Computed values

compound & space group & case & functional & result \\
\hline
MnBr2 & C2/m & +4.5% shear strain between [010] and [001] & rev-vdW-DF2 & mean nearest-neighbour distance 2.665 Å; shortest Mn nearest-neighbour distance 2.664 Å; largest Mn–ligand distance in the first coordination shell 2.685 Å \\
MoSi2Ti & P21/m, No. 11 & uniaxially strained by -3.6% along [001], zero transverse strain & GGA-PBEsol & mean nearest-neighbour distance 2.487 Å; shortest Mo nearest-neighbour distance 2.492 Å; largest Mo–ligand distance in the first coordination shell 2.573 Å \\
hexagonal iron germanide & - & [0001]–[1-100] shear strain: +3.6% & GGA-PBEsol & mean nearest-neighbour distance 2.415 Å; shortest Fe nearest-neighbour distance 2.400 Å; largest Fe–ligand distance in the first coordination shell 2.483 Å \\
Ti2CN & P3m1 & +2.4% uniaxial strain along [0001], other dimensions held & GGA-PBE & mean nearest-neighbour distance 2.150 Å; shortest Ti nearest-neighbour distance 2.137 Å; largest Ti–ligand distance in the first coordination shell 2.195 Å \\
GaTi & P4/mmm, No. 123 & cell parameters taken from MnGa & GGA-PBEsol & mean nearest-neighbour distance 2.602 Å; mean distance between the titanium site and the 12 closest atoms 2.625 Å \\
ordered Sn0.1Si0.4Ge0.5 & I-4, No. 82 & uniaxially strained by +1% along [001], zero transverse strain & r²SCAN & mean nearest-neighbour distance 2.430 Å; shortest Si nearest-neighbour distance 2.406 Å; largest Si–ligand distance in the first coordination shell 2.430 Å \\
Sn2SSe & R-3m & on the lattice of Ge2SSe & GGA-PBEsol & mean nearest-neighbour distance 2.703 Å; mean distance between the tin site and the 6 closest atoms 2.725 Å \\
Ba3O7Pb2 & Fmmm, No. 69 & cell parameters taken from Ba3Ti2O7 & GGA-PBEsol & mean nearest-neighbour distance 2.162 Å; mean distance between the lead site and the 6 closest atoms 2.038 Å \\
ordered In0.5GaAl0.5O3 & Cm, No. 8 & (001) plane strained biaxially by +1.6%, remaining dimensions unchanged & GGA-PBE & mean nearest-neighbour distance 1.909 Å; shortest Al nearest-neighbour distance 1.852 Å; largest Al–ligand distance in the first coordination shell 1.862 Å \\
GaInO5Zn2 & P63/mmc, No. 194 & (0001) plane strained biaxially by +4.5%, remaining dimensions unchanged & GGA-PBE & mean nearest-neighbour distance 2.048 Å; shortest Zn nearest-neighbour distance 2.036 Å; largest Zn–ligand distance in the first coordination shell 2.102 Å \\
Fe3Ni4Pt & P4/mmm, No. 123 & uniaxially strained by +1% along [001], zero transverse strain & GGA-PBEsol & mean nearest-neighbour distance 2.507 Å; shortest Pt nearest-neighbour distance 2.530 Å; largest Pt–ligand distance in the first coordination shell 2.560 Å \\
VO2 (vanadium dioxide) & P42/mnm, No. 136 & cell parameters taken from SnO2 & DFT-LDA & mean nearest-neighbour distance 2.030 Å; mean distance between the vanadium site and the 6 closest atoms 2.052 Å \\